Simulation summary

According to r2SCAN on HSE06 geometries, vanadium substituting for lanthanum in A-lanthana (charge 0, spin 1, about C3v symmetry, nucleus: V with 4 O at 1.91 to 1.97 Å, part of the defect and with the most spin) (remark: transition-metal guests' couplings missed their lab check; the orbital term is left out, and may be large) has a Fermi contact contribution to the ⁵¹V hyperfine coupling of -90.4 MHz and an A_dip(⁵¹V) (A_∥ = A_iso + 2A_dip) of 47.2 MHz.
At the r2SCAN on HSE06 geometries level, S on C's site next to vanadium (V, which isn't a vacancy) on Si's site in 4H-SiC (P63mc) (4H polytype, charge +1, spin 1, on the quasi-cubic site of C and the quasi-cubic site of Si, about C3v symmetry, nucleus: V with 4 C at 1.98 to 2.48 Å and 1 S at 2.31 Å, part of the defect and with the most spin) (remark: transition-metal guests' couplings missed their lab check; the orbital term is left out, and may be large) shows a Fermi contact contribution to the ⁵¹V hyperfine coupling of -45.7 MHz and an A_dip(⁵¹V) (A_∥ = A_iso + 2A_dip) of 36.3 MHz.
According to DD-PBE0 on HSE06 geometries, vanadium substituting for zinc in wurtzite zinc oxide (charge +1, spin 1, about C3v symmetry, nucleus: V with 4 O at 1.91 to 1.92 Å, part of the defect and with the most spin) (remark: transition-metal guests' couplings missed their lab check; the orbital term is left out, and may be large) has a Fermi contact contribution to the ⁵¹V hyperfine coupling of -114 MHz and an A_dip(⁵¹V) (A_∥ = A_iso + 2A_dip) of 7.17 MHz.